Simulation summary

With r2SCAN on HSE06 geometries, we obtain for a complex of Nb incorporated on the Hf sublattice and In incorporated on the Hf sublattice in m-HfO2 (charge -1, spin 1/2, about C1 symmetry, nucleus: Hf with 7 O at 2.03 to 2.25 Å, 3.42 Å from the atom with the most spin) (remark: hardly checked against measurements for such a metal; the isotropic part lacks core polarization) a Hf-177 isotropic HFCC of 23.5 MHz and a ¹⁷⁷Hf anisotropic hyperfine parameter b (A∥ = a + 2b) of 0.55 MHz.